{"compound": "3R-tungsten disulfide", "system": "strained +2.4% in shear between [11-20] and [1-100]", "method": "r2SCAN+D3(BJ)", "lowest zone-center optical phonon frequency (negative if imaginary) [cm-1]": 297.8}
{"compound": "ZrNi2P2", "space_group": "I4/mmm, #139", "method": "DFT-r2SCAN", "lowest zone-center optical phonon frequency (negative if imaginary) [cm-1]": 150.2}
{"compound": "Cd3HgZn2Te6", "space_group": "Cm, #8", "system": "+3% (100) biaxial strain", "method": "Stillinger-Weber (force field)", "lowest zone-center optical phonon frequency (negative if imaginary) [cm-1]": 43.82}
{"compound": "Nb2Co", "space_group": "I4/mcm", "method": "DFT-HSE06", "lowest zone-center optical phonon frequency (negative if imaginary) [cm-1]": 127.5}
{"compound": "ZnGa2SiAs4", "space_group": "I-42m, #121", "system": "+2% (100) biaxial strain", "method": "HISS", "lowest zone-center optical phonon frequency (negative if imaginary) [cm-1]": 89.51}
{"compound": "GeTiO4", "space_group": "Cc, #9", "system": "-2% (100) biaxial strain", "method": "DFT-r2SCAN", "lowest zone-center optical phonon frequency (negative if imaginary) [cm-1]": 26.69}
{"compound": "BaAgGa", "space_group": "P4/nmm, #129", "method": "PET-OMat-S (machine-learned potential)", "lowest zone-center optical phonon frequency (negative if imaginary) [cm-1]": 46.69}
{"compound": "Ti3N2", "space_group": "R3m, #160", "method": "DFT-PBEsol", "lowest zone-center optical phonon frequency (negative if imaginary) [cm-1]": 101.6}
{"compound": "Pb4CdTeSe4", "space_group": "I4/m, #87", "method": "GFN1-xTB (tight binding)", "lowest zone-center optical phonon frequency (negative if imaginary) [cm-1]": 34.31}
{"compound": "NbZrW", "space_group": "Imma", "method": "PET-MAD-S 1.6 (machine-learned potential)", "lowest zone-center optical phonon frequency (negative if imaginary) [cm-1]": 63.32}
{"compound": "SrMg2As2O8", "space_group": "R-3, #148", "method": "MACE-MPA-0 (machine-learned potential)", "lowest zone-center optical phonon frequency (negative if imaginary) [cm-1]": -27.58}
{"compound": "ZrAuCd2", "space_group": "P4/mmm, #123", "method": "DFT-PBEsol", "lowest zone-center optical phonon frequency (negative if imaginary) [cm-1]": 65.57}